vdW-DF3-opt2 predicts that AgZn₄(0 0 1) surface (C2/m, No. 12) (d_slab = 16.5 Å) (remark: doubtful) has a density of states within about 0.2 eV of the Fermi energy of 0.278 states/eV per atom.

DFT-LDA gives a (001) film of ZrIn2 (about 14 Å thick) a density of states within about 0.2 eV of the Fermi energy of 0.407 states/eV per atom.

BEEF-vdW predicts that Ta4MoC4 (I4/m) has a density of states within about 0.2 eV of the Fermi energy of 0.256 states/eV per atom.

r²SCAN gives Pt₂NiIn₄ (R3̄m, No. 166) a density of states within about 0.2 eV of the Fermi energy of 0.497 states/eV per atom.

HSE gives Mn₂FePtNi₂ (P4mm, No. 99) (remark: doubtful: the run may have ended in a false, metastable or unconverged electronic or spin state) a density of states within about 0.2 eV of the Fermi energy of 0.264 states/eV per atom, a spin polarization ratio near the Fermi energy of -20.29 % and a max. atomic spin moment m_s of 4.165 μ_B.

GGA-PBEsol predicts that MoSn₅(1 0 0) surface (I4/mcm, No. 140) (d_slab = 7.1 Å) (remark: doubtful) has a density of states within about 0.2 eV of the Fermi energy of 0.551 states/eV per atom.

HSE gives the (10-10) surface of Zr6PdTe2 (P-62m) (6.7 Å film) a density of states within about 0.2 eV of the Fermi energy of 1.262 states/eV per atom.

HSE gives the (11-20) surface of Hf4AlC2Te (P-6m2) (6.7 Å film) a density of states within about 0.2 eV of the Fermi energy of 0.419 states/eV per atom.